Calculated properties

We ran hybrid DFT (HSE06) on indium impurity on the Si site at an abrupt Si(111)/SiO2 interface (1.95·10¹⁴ at./cm²) (remark: an idealized interface; this method failed its lab check) and found that its segregation energy from bulk Si is -0.41 eV.

We ran r²SCAN+rVV10 with HSE06 band edges on the Cs(110)/LaCuOSe(100) interface (remark: this method failed a lab check: a barrier's change between two metals on one substrate) and found that its n-type Schottky barrier height is 0.67 eV and its p-type Schottky barrier height is 1.96 eV.

When Pm-3m LaMg(111) on P63/mmc Ti3Al(0001) is calculated with r²SCAN+rVV10, the work of separation W_sep is 2.47 J m-2, the closest atomic contact across the interface is 2.52 angstrom and the work function difference (LaMg minus Ti3Al) is -1.78 eV.

When the BeTe(110)/CdSnP2(110) interface, lattice match 4 is calculated with r²SCAN+rVV10, the ideal work of separation is 0.57 J m-2, the minimum atom–atom separation across the interface is 2.12 angstrom and the interfacial dipole shift is -0.14 eV.